With DFT-PBE, we obtain for Ba2TiTaO6 in P4/mmm an a of 4.068 angstrom, a c-axis length of 8.159 angstrom, a ρ of 7.372 g/cm³, an average nearest-neighbor distance of 2.181 angstrom, a minimum first-shell distance around Ba of 2.802 angstrom and a longest Ba bond length in the first coordination shell of 2.961 angstrom. Calculations on In4P2NSb in R3m (-0.5% isotropic strain within the (0001) plane) with DFT-r2SCAN yield an a of 4.091 angstrom, a c-axis length of 41.32 angstrom, a ρ of 5.466 g/cm³, an average nearest-neighbor distance of 2.439 angstrom, a minimum first-shell distance around P of 2.504 angstrom and a longest P bond length in the first coordination shell of 2.586 angstrom. With DFT-PBE, we obtain for SnGe2N4 in Imma (+0.75% biaxial strain in the (001) plane) an a of 6.118 angstrom, a unit-cell edge length b of 6.162 angstrom, a c-axis length of 8.540 angstrom, a ρ of 6.602 g/cm³, an average nearest-neighbor distance of 1.988 angstrom and a minimum first-shell distance around Sn of 2.155 angstrom. With DFT-PBE, we obtain for Y5Fe8Ni2 in I-4 an a of 11.51 angstrom and a c-axis length of 7.274 angstrom. Calculations on NaBiHf2O6 in R3 (under 4 GPa pressure) with DFT (LDA) yield an a of 5.583 angstrom, a c-axis length of 13.88 angstrom, a ρ of 9.109 g/cm³, an average nearest-neighbor distance of 2.080 angstrom and a ⟨d⟩ from the Hf site to its 6 NNs of 2.053 angstrom. Calculations on In2Ga3AlN6 in Cm with DFT-PBEsol yield an a of 12.06 angstrom, a unit-cell edge length b of 3.274 angstrom, a c-axis length of 7.859 angstrom, a ρ of 6.093 g/cm³, an average nearest-neighbor distance of 1.959 angstrom and a β (conventional cell) of 105.1 deg. Calculations on Au2AgSn in P-6m2 (+1.6% isotropic strain within the (0001) plane) with DFT-r2SCAN yield an a of 4.327 angstrom, a c-axis length of 5.437 angstrom, a ρ of 11.69 g/cm³, an average nearest-neighbor distance of 2.766 angstrom, a minimum first-shell distance around Sn of 2.852 angstrom and a longest Sn bond length in the first coordination shell of 2.852 angstrom. With DFT-PBEsol, we obtain for AgTaP2 in R-3m (under 2.5 GPa pressure) an a of 3.110 angstrom, a c-axis length of 23.11 angstrom, a ρ of 9.023 g/cm³, an average nearest-neighbor distance of 2.572 angstrom, a minimum first-shell distance around P of 2.509 angstrom and a longest P bond length in the first coordination shell of 3.110 angstrom. With PBE+D3(BJ), we obtain for Nb2Mo2SSe7 in P3m1 (+0.8% strain applied along the [1-100] axis) an a of 3.351 angstrom, a c-axis length of 25.00 angstrom, a ρ of 6.608 g/cm³, an average nearest-neighbor distance of 2.537 angstrom, a minimum first-shell distance around Se of 2.536 angstrom and a longest Se bond length in the first coordination shell of 2.597 angstrom. With DFT-PBE, we obtain for Zr2TaNbN4 in P-6m2 an a of 3.068 angstrom, a c-axis length of 11.16 angstrom, a ρ of 9.357 g/cm³, an average nearest-neighbor distance of 2.234 angstrom, a minimum first-shell distance around Nb of 2.217 angstrom and a longest Nb bond length in the first coordination shell of 2.217 angstrom. As measured, unstrained Tc2Al (I4/mmm) has a density of 8.895 g/cm³ (X-ray). As measured, unstrained Tc2Al (MoSi2 type, I4/mmm) has a = 2.98, c = 9.5 Å. Calculations on Tc2Al in I4/mmm (-1.5% strain applied along the [001] axis) with DFT-PBEsol yield an a of 2.968 angstrom, a c-axis length of 9.327 angstrom, a ρ of 9.007 g/cm³, an average nearest-neighbor distance of 2.597 angstrom, a minimum first-shell distance around Tc of 2.581 angstrom and a longest Tc bond length in the first coordination shell of 3.160 angstrom. With DFT-PBEsol, we obtain for TaVO5 in Cm (+4.5% strain applied along the [100] axis) an a of 12.95 angstrom, a unit-cell edge length b of 3.671 angstrom, a c-axis length of 3.850 angstrom, a ρ of 5.659 g/cm³, an average nearest-neighbor distance of 1.808 angstrom and a minimum first-shell distance around Ta of 1.909 angstrom. Calculations on MnNiZn2Te4 in Pmm2 (+2% biaxial strain in the (001) plane) with DFT-PBE (remark: doubtful) yield an a of 4.404 angstrom, a unit-cell edge length b of 8.758 angstrom, a c-axis length of 5.951 angstrom, a ρ of 5.461 g/cm³, an average nearest-neighbor distance of 2.613 angstrom and a minimum first-shell distance around Zn of 2.676 angstrom. With r2SCAN+D3(BJ), we obtain for As2AlB3N6 in P3m1 (under 1 GPa pressure) an a of 2.643 angstrom, a c-axis length of 20.73 angstrom, a ρ of 3.883 g/cm³, an average nearest-neighbor distance of 1.753 angstrom, a minimum first-shell distance around B of 1.526 angstrom and a longest B bond length in the first coordination shell of 1.526 angstrom. Calculations on MnZn3 in P4/mmm with DFT-PBE yield an a of 3.878 angstrom, a c-axis length of 3.663 angstrom, a ρ of 7.569 g/cm³, an average nearest-neighbor distance of 2.667 angstrom, a minimum first-shell distance around Zn of 2.667 angstrom and a longest Zn bond length in the first coordination shell of 2.742 angstrom. Calculations on Bi2RuFeO6 in C2/m (under 4.5 GPa pressure) with DFT-r2SCAN yield an a of 5.823 angstrom, a unit-cell edge length b of 5.393 angstrom, a c-axis length of 7.837 angstrom, a ρ of 9.056 g/cm³, an average nearest-neighbor distance of 2.017 angstrom and a minimum first-shell distance around Fe of 1.955 angstrom. With DFT-r2SCAN, we obtain for Nb4AlN5 in C2/m (-3% isotropic strain within the (100) plane) an a of 10.63 angstrom, a unit-cell edge length b of 2.968 angstrom, a c-axis length of 7.265 angstrom, a ρ of 7.721 g/cm³, an average nearest-neighbor distance of 2.080 angstrom and a minimum first-shell distance around Al of 1.968 angstrom. Calculations on Fe2AsBr in P-6m2 with DFT-PBEsol yield an a of 3.629 angstrom, a c-axis length of 5.814 angstrom, a ρ of 6.674 g/cm³, an average nearest-neighbor distance of 2.406 angstrom, a minimum first-shell distance around Br of 2.751 angstrom and a longest Br bond length in the first coordination shell of 2.751 angstrom. Calculations on KNaMgF4 in I4mm (-1.2% isotropic strain within the (001) plane) with DFT-PBEsol yield an a of 3.875 angstrom, a c-axis length of 12.60 angstrom, a ρ of 2.849 g/cm³, an average nearest-neighbor distance of 2.099 angstrom, a minimum first-shell distance around K of 2.442 angstrom and a longest K bond length in the first coordination shell of 2.745 angstrom. With PBE+D3(BJ), we obtain for GaAl2B3N6 in Amm2 an a of 6.276 angstrom, a unit-cell edge length b of 2.895 angstrom, a c-axis length of 15.03 angstrom, a ρ of 2.921 g/cm³, an average nearest-neighbor distance of 1.666 angstrom and a minimum first-shell distance around B of 1.666 angstrom. Calculations on a sheet of CaZnCl4 with DFT-PBEsol yield an a of 3.763 angstrom, a unit-cell edge length b of 6.574 angstrom, an average nearest-neighbor distance of 2.506 angstrom and a thickness d from the bottommost to the topmost atom of 2.833 angstrom. Calculations on AgSn2 in P6/mmm (at 2 GPa) with DFT-PBE yield an a of 5.238 angstrom, a c-axis length of 3.033 angstrom, a ρ of 7.956 g/cm³, an average nearest-neighbor distance of 3.027 angstrom, a minimum first-shell distance around Sn of 3.024 angstrom and a longest Sn bond length in the first coordination shell of 3.383 angstrom. With PBE+D3(BJ), we obtain for ordered WS0.5Se1.5 in Pmn2_1 an a of 3.248 angstrom, a unit-cell edge length b of 5.622 angstrom, a c-axis length of 12.66 angstrom, a ρ of 9.145 g/cm³, an average nearest-neighbor distance of 2.471 angstrom and a minimum first-shell distance around W of 2.406 angstrom. Calculations on MgTe3 in P-42_1m (-1% isotropic strain within the (001) plane) with DFT-PBEsol yield an a of 7.694 angstrom, a c-axis length of 4.382 angstrom, a ρ of 5.212 g/cm³, an average nearest-neighbor distance of 2.838 angstrom, a minimum first-shell distance around Mg of 2.833 angstrom and a longest Mg bond length in the first coordination shell of 2.833 angstrom.